{"compound": "MgLi2SiTe4", "space_group": "I-42m", "method": "r2SCAN", "electron effective mass m* [m0]": 0.40}
{"compound": "ordered Mg0.4Zn0.6S0.2Te0.8", "space_group": "R3m, rhombohedral", "method": "PBEsol", "electron effective mass m* [m0]": 0.16}